When neutral Ga on the Sb site (site 1 of 7) in Al₂Ga₅Sb₇ [R3m] (42-atom supercell, referenced to the pure elements) is calculated with r2SCAN+rVV10 (remark: doubtful), the defect formation energy is 1.31 eV. When a neutral missing Au atom in Ag₃Au₂Mg₄ [P3̄m1] (36-atom supercell, referenced to the pure elements) is calculated with PET-OMat-S (machine-learned potential), the defect formation energy is 1.55 eV. We ran r2SCAN+rVV10 on the neutral Ni self-interstitial in NiSe₂V₂O₁₀ [P1̄] (30-atom supercell, referenced to the pure elements) and found that its defect formation energy is 0.34 eV. We ran optB88-vdW on neutral interstitial H in Hf₆CN₂ [P3̄1m] (27-atom supercell, referenced to the pure elements) (remark: doubtful: it includes the strain energy of another functional's geometry) and found that its defect formation energy is -1.11 eV. We ran BEEF-vdW on a neutral missing Ni atom in Cu₃Ni [P4/mmm] (Ni-rich environment, 32 atoms per supercell) (remark: doubtful: it includes the strain energy of another functional's geometry) and found that its defect formation energy is 0.96 eV. We ran GGA-PBEsol on a neutral missing Se atom (next to 3 Cr) in HfGaCr₃Se₈ [R3m] (26-atom supercell, referenced to the pure elements) and found that its defect formation energy is 2.37 eV. When the neutral Ni self-interstitial in Sn₂Ni [Fm3̄m] (Ni-rich environment, 24 atoms per supercell) is calculated with rev-vdW-DF2 (remark: doubtful: it includes the strain energy of another functional's geometry), the defect formation energy is 1.05 eV. We ran WC on the neutral Bi self-interstitial in Bi₂MgSrCs₂ [P4̄m2] (24-atom supercell, referenced to the pure elements) (remark: doubtful: it includes the strain energy of another functional's geometry) and found that its defect formation energy is 0.72 eV. We ran r²SCAN on a neutral missing Ti atom in AlCoTi [Cmcm] (36-atom supercell, referenced to the pure elements) and found that its defect formation energy is 2.92 eV. We ran optB88-vdW on a neutral missing Se atom (site 6 of 8) in Sn₃Ta₂S₂Se₈ [P3m1] (45-atom supercell, referenced to the pure elements) (remark: doubtful: it includes the strain energy of another functional's geometry) and found that its defect formation energy is 0.81 eV. When a neutral missing Sb atom in Ca₂MgSbBi [Cmc2₁] (30-atom supercell, referenced to the pure elements) is calculated with optB86b-vdW (remark: doubtful: it includes the strain energy of another functional's geometry), the defect formation energy is 3.53 eV. When a neutral Cu-on-Rh antisite in YRh3Cu2 [P6/mmm] (36-atom cell, from the pure elements) is calculated with r2SCAN+rVV10 (remark: doubtful: it includes the strain energy of another functional's geometry), the defect formation energy is -0.09 eV. When neutral Pt on the Zr site in PtZrSSe₃ [Pm] (24-atom supercell, referenced to the pure elements) is calculated with DFT-LDA (remark: doubtful: it includes the strain energy of another functional's geometry), the defect formation energy is 3.40 eV. When a neutral missing La atom (next to 1 Al and 6 Sn) in Sn₃AlLa₄ [Pmm2] (32-atom supercell, referenced to the pure elements) is calculated with HSE (remark: doubtful: it includes the strain energy of another functional's geometry), the defect formation energy is 3.02 eV. We ran r²SCAN on a neutral missing Zr atom (next to 3 C and 3 N) in ZrHfCN [P3m1] (32-atom supercell, referenced to the pure elements) and found that its defect formation energy is 6.80 eV. When neutral Mg on the Co site in Al₃CoMg₂ [P6₃/mmc] (36-atom supercell, referenced to the pure elements) is calculated with MACE-MPA-0 (machine-learned potential), the defect formation energy is 1.78 eV.